Magnesium on the silicon site next to magnesium on the silicon site in 4H-SiC [P63mc, hexagonal] (4H polytype, charge +1, spin 5/2, on the hexagonal site of Si and the quasi-cubic site of Si, about Cs symmetry, nucleus: C with 3 Si at 1.84 to 1.85 Å and 1 Mg at 2.11 Å, 3.26 Å from the atom with the most spin) was studied in HSE06 hybrid DFT, where its A(¹³C) principal value (smallest in magnitude) equals 1.92 MHz, its middle principal component of the carbon-13 HFC tensor (ordered by magnitude) equals 1.98 MHz, its ¹³C hyperfine tensor eigenvalue with the largest absolute value equals 19.4 MHz and its core spin-polarisation contribution to the ¹³C Fermi contact term equals -7.27 MHz.